First-principles data

When SrCu3O4 in Cmmm, no. 65 is calculated with r²SCAN, the modulus of rigidity (G) is 46.3 GPa, the Young's modulus is 120 GPa, the Poisson's ratio is 0.30, the density is 5.35 g/cm^3, the bulk modulus of elasticity is 69.8 GPa and the universal anisotropy index (5G_V/G_R + K_V/K_R − 6) is 5.0.
When SrLaTa2O3N3 in P1, no. 1 is calculated with r²SCAN, the NN Ta–N separation is 1.91 angstrom, the NN Ta–O separation is 2.01 angstrom, the NN La–O separation is 2.46 angstrom, the NN La–N separation is 2.48 angstrom and the NN Sr–O separation is 2.49 angstrom.
When RbHTeOF4 in C2/c, no. 15 is calculated with r²SCAN, the heat of formation is -2.19 eV/atom.
When NaCuZrSe2S in C2/m, no. 12 is calculated with r²SCAN, the heat of formation is -1.30 eV/atom.
When Zr2FeRh in Fm-3m, no. 225 is calculated with r²SCAN+SOC, the Zr orbital moment for magnetization along the a axis is -0.011 μ_B, the Fe orbital moment for magnetization along the a axis is 0.022 μ_B and the Rh orbital moment for magnetization along the a axis is 0.022 μ_B.
We ran r²SCAN+rVV10 on NaAg2Cl5 in Cmcm, no. 63 and found that its net spin moment is 0.00 μB/atom.
When the 193Ir Mössbauer spectrum of Y5Ir4Au in P4/mmm, no. 123 is calculated with r²SCAN, the mean isomer shift δ with respect to metallic iridium is 1.46 mm/s.
We ran r²SCAN+rVV10 on AgAlBr2Cl2 in P1, no. 1 and found that its average net Bader charge per Ag atom is 0.55 e, its average net Bader charge per Al atom is 2.41 e, its average net Bader charge per Br atom is -0.70 e and its average net Bader charge per Cl atom is -0.77 e.